Formula	Case	Theory	Remark	Result
electron-induced dipolar dissociation of gaseous HfCl(NH<sub>2</sub>) into HfCl⁺ and NH<sub>2</sub>⁻	-	PBE0-D3(BJ)//ωB97X-D3(BJ)	not checked against measurements; the spin-orbit correction may lower a closed shell slightly too much	thermochemical threshold energy at 0 K 10.90 eV
the gas-phase reaction HfBr4 + H2O → HfBr3(OH) + HBr	-	r2SCAN-D4//PBE0-D3(BJ)	not checked against measurements	reaction enthalpy at 298 K 9.9 kJ/mol
reaction IrCp(CO)2(g) + 5 (CH3)2NNH2(g) → Ir(s) + 5 CH3NCH2(g) + 5 HCN(g) + 2 CO(g) + 15/2 H2(g)	-	CCSD(T) with measured sublimation enthalpies	-	reaction enthalpy at 298 K 6.22 eV
a-In-Ga-Zn-O (In:Ga:Zn = 3:2:1) containing an F_i defect	averaged over sites, E<sub>F</sub> = CBM, ½F<sub>2</sub> reference	r2SCAN	a learned potential made the glass; not checked against measurements	formation energy (charge -1) -2.99 eV
β-Si3N4(0001) with 6.0 NH2 and 6.0 NH per nm²	Si atom (in ClHSi; bonded to H and Cl, and to N of the surface) of the adsorbed product of the step N-SiH2Cl* + H → N-SiHCl* + H2 (earlier: SiH2Cl2 binds at N-H and loses Cl as HCl), coverage 0.67 per nm²	PBEsol ΔSCF on r2SCAN+rVV10 geometries	its lab check passed, but had no case like this; the product may have lower forms; less sure, as electrons probably drifted into a level that the hole pulls down	core-level Si 2p3/2 binding energy (from the vacuum level of the adsorbate-free surface, calibrated to one measured line) 105.36 eV; core-level Si 2p3/2 binding-energy shift (relative to the substrate's own line) 0.81 eV
the reaction CHC* → CH* + C* on Si-terminated hexagonal MoSi2(10-11)	-	optB88-vdW//rev-vdW-DF2	the same calculation in rev-vdW-DF2 missed its lab check	activation barrier from the adsorbed reactant 2.01 eV
an isolated pair of neutral K and Mn atoms	lowest electronic state found, head-on collision, by centre-of-mass energy	scalar-relativistic LDA	not checked against measurements	distance of closest approach (at 1000 eV) 0.4855 Å; distance of closest approach (at 3000 eV) 0.3255 Å
low-density amorphous InGaZnO<sub>4</sub> (4.75 g/cm³)	O atom (bonded to 1 In, 1 Ga and 1 Zn; to 2 In, 1 Ga and 1 Zn without the defect; 3.03 Å from the defect) at interstitial H (charge +1; as a hydroxyl; nearest metals Ga at 2.5 Å, Ga at 2.5 Å, Zn at 2.6 Å, In at 2.9 Å and In at 3.2 Å)	r2SCAN	not checked against measurements; a learned potential made the glass; the structure isn't a minimum in HSE06; without the cell's charged background, about 0.2 eV higher per unit of positive charge; with the core hole its sign may differ	initial-state O 1s binding-energy shift (relative to its element's mean in the defect-free film) 0.31 eV; initial-state O 1s binding-energy shift (relative to the same atom without the defect) -0.13 eV